AM05 gives ZnCdC2N4 (P2/m) (remark: doubtful: it includes the strain energy of another functional's geometry) an alloy formation enthalpy from the R-3m parent compounds CdCN2 and ZnCN2 of 18.02 meV/atom.